formula & symmetry & system & theory & remark & Seebeck coefficient (1e+18 cm⁻³ doping, 300 K) [μV K⁻¹] & Seebeck coefficient (1e+19 cm⁻³ doping, 300 K) [μV K⁻¹] & Seebeck coefficient (1e+20 cm⁻³ doping, 300 K) [μV K⁻¹] & Seebeck coefficient (1e+21 cm⁻³ doping, 300 K) [μV K⁻¹] \\
\hline
AgBi2S3Cl & P21/m & holes & r²SCAN + SOC & The undoped crystal's own electrons and holes change the coefficient by 10 μV/K or more up to 10¹⁸ per cm³ at 600 K and up to 10¹⁹ at 900 K, and the second set's often at heavier doping and lower temperature too. Those values hang on the gap, and on giving electrons and holes the same relaxation time. r2SCAN usually makes a gap too narrow. HSE06 gives these bands a gap of 1.16 eV & 645 & 447 & 253 & 83 \\
4H-SnSe2 & P63mc & holes & HSE06 + SOC & - & 603 & 405 & 216 & 74 \\
Y2LaN3 & C2/m, #12 & hole carriers & r²SCAN + SOC & The undoped crystal's own electrons and holes change the coefficient by 10 μV/K or more up to 10¹⁸ per cm³ at 600 K and up to 10¹⁹ at 900 K, and the second set's often at heavier doping and lower temperature too. Those values, of which some even have their sign reversed, hang on the gap, and on giving electrons and holes the same relaxation time. r2SCAN usually makes a gap too narrow. HSE06 gives these bands a gap of 1.04 eV & 609 & 412 & 229 & 94 \\
Y(SeO4)F & C2/m & electrons & HSE06 + SOC & - & -478 & -284 & -124 & -60 \\